{"compound": "Sr2Al3GaS4Se4", "space_group": "Pm", "method": "PBEsol+D3(BJ)", "remark": "doubtful: it includes the strain energy of another functional's geometry", "enthalpy of mixing ΔH_mix from the Cccm end members SrGa₂S₂Se₂ and SrAl₂S₂Se₂ [meV atom⁻¹]": 0.354}
{"compound": "orthorhombic SrAlGaS₂Se₂", "space_group": "Ama2, #40", "method": "CAM-B3LYP", "remark": "doubtful: it includes the strain energy of another functional's geometry", "enthalpy of mixing ΔH_mix from the Cccm end members SrGa₂S₂Se₂ and SrAl₂S₂Se₂ [meV atom⁻¹]": 1.479}